The Ni(Si) defect in 4H-carborundum (4H polytype, charge -1, spin 3/2, on the hexagonal site of Si, about C3v symmetry, nucleus: Ni with 4 C at 1.97 to 1.99 Å, part of the defect and with the most spin) was studied in HSE06 (remark: transition-metal guests' couplings missed their lab check; much of the isotropic part may be the PAW potential's error; the orbital term is left out, and may be large), where its isotropic ⁶¹Ni hyperfine interaction equals 39.0 MHz.